{"formula": "monoclinic hafnium dioxide", "sg": "P2_1/c, no. 14", "case": "Sc_Hf–Cu_i pair, charge -1, spin 1/2, about C1 symmetry, nucleus: Cu with 3 O at 1.94 to 2.27 Å, 1 Sc at 2.58 Å and 3 Hf at 2.58 to 2.75 Å, part of the defect and with the most spin", "xc": "PBEsol on HSE06 geometries", "remark": "this charge is never the stable one", "Voronoi atomic spin population ρ [electrons]": 0.251}
{"formula": "ordered Hf0.5Zr0.5O2", "sg": "Pc, no. 7", "case": "Ga_Hf–W_Hf pair, polar orthorhombic phase, Hf and Zr in alternate (001) planes, charge -2, spin 3/2, about C1 symmetry, nucleus: Ga with 6 O at 1.93 to 2.19 Å, part of the defect, 3.52 Å from the atom with the most spin", "xc": "PBEsol on HSE06 geometries", "Voronoi atomic spin population ρ [electrons]": 0.009}
{"formula": "4H-carborundum", "case": "C_Si–C_i pair, 4H polytype, charge -1, spin 1/2, on the quasi-cubic site of Si, about Cs symmetry, nucleus: C with 3 C at 1.43 to 1.54 Å, part of the defect and with the most spin", "xc": "r2SCAN on HSE06 geometries", "Voronoi atomic spin population ρ [electrons]": 0.580}
{"formula": "Si2N2O", "sg": "Cmc21", "case": "vanadium (V, which isn't a vacancy) on Si's site, charge -2, spin 3/2, about C1 symmetry, nucleus: Si with 1 O at 1.63 Å and 3 N at 1.63 to 1.75 Å, 3.06 Å from the atom with the most spin", "xc": "PBEsol on HSE06 geometries", "Voronoi atomic spin population ρ [electrons]": 0.020}
{"formula": "C-type yttrium(III) oxide", "case": "N_O–V_O pair, charge +2, spin 1/2, about C1 symmetry, nucleus: Y with 5 O at 2.22 to 2.34 Å and 1 N at 2.39 Å, 2.39 Å from the atom with the most spin", "xc": "HSE06", "Voronoi atomic spin population ρ [electrons]": -0.002, "l = 0 projected spin population in the atom's PAW sphere [electrons]": -0.001, "l = 1 component of the spin population in the atom's PAW sphere [electrons]": -0.001, "integrated d spin density inside the atomic PAW sphere [electrons]": -0.002, "f-orbital spin population in the atom's PAW sphere [electrons]": 0.002}
{"formula": "β-trisilicon tetranitride", "sg": "P6_3/m, no. 176", "case": "Ge_Si–Ge_Si pair, charge -1, spin 1/2, about C1 symmetry, nucleus: Si with 4 N at 1.73 to 1.74 Å, 4.51 Å from the atom with the most spin", "xc": "r2SCAN on HSE06 geometries", "remark": "this charge is never the stable one", "Voronoi atomic spin population ρ [electrons]": 0.005}
{"formula": "diamond cubic elemental silicon", "sg": "Fd-3m, no. 227", "case": "Au_Si–Bi_Si pair, charge +1, spin 3/2, about C3v symmetry, nucleus: Si with 3 Si at 2.34 Å and 1 Bi at 2.62 Å, 4.41 Å from the atom with the most spin, mean of 3 alike", "xc": "DD-PBE0 on HSE06 geometries", "remark": "the ground state is unsure", "Voronoi atomic spin population ρ [electrons]": 0.060}
{"formula": "A-lanthanum(III) oxide", "case": "Al_La–Y_La pair, charge -1, spin 1/2, about Cs symmetry, nucleus: La with 7 O at 2.36 to 2.72 Å, 6.96 Å from the atom with the most spin", "xc": "r2SCAN on HSE06 geometries", "Voronoi atomic spin population ρ [electrons]": 0.005}
{"formula": "m-zirconium oxide", "case": "point defect Pt_Zr, charge +1, spin 1/2, about C1 symmetry, nucleus: Zr with 7 O at 2.03 to 2.38 Å, 2.38 Å from the atom with the most spin", "xc": "PBEsol on HSE06 geometries", "Voronoi atomic spin population ρ [electrons]": -0.004}
{"formula": "zinc blende gallium(III) arsenide", "sg": "F-43m, no. 216", "case": "B_Ga–V_As pair, charge 0, spin 1/2, about Cs symmetry, nucleus: Ga with 4 As at 2.45 to 2.47 Å, 3.63 Å from the atom with the most spin, mean of 3 alike", "xc": "DD-PBE0 on HSE06 geometries", "remark": "this charge is never the stable one", "Voronoi atomic spin population ρ [electrons]": 0.039}
{"formula": "cubic gallium(III) phosphide", "case": "point defect Ru_Ga, charge -1, spin 1, about C3v symmetry, nucleus: Ga with 4 P at 2.37 to 2.38 Å, 3.73 Å from the atom with the most spin, mean of 3 alike", "xc": "PBEsol on HSE06 geometries", "remark": "the ground state is unsure", "Voronoi atomic spin population ρ [electrons]": 0.004}
{"formula": "wurtzite aluminium nitride", "case": "C_N–Si_Al pair, charge +1, spin 1/2, about Cs symmetry, nucleus: Al with 4 N at 1.88 to 1.94 Å, 2.95 Å from the atom with the most spin", "xc": "r2SCAN on HSE06 geometries", "Voronoi atomic spin population ρ [electrons]": -0.001}